β-Si3N4 [P63/m], P on Si's site, charge +1, no free-carrier scattering, 1e20 defects/cm³, averaged over directions / HSE06 (partly with r²SCAN force constants) + T-matrix and Boltzmann transport (remark: the same calculation in r2SCAN missed its lab check on dopants that give free carriers; the defect's scattering is probably a little low; this method makes the pure crystal's conductivity far too high) / 300 K thermal resistivity rise due to defects 0.46 m K/kW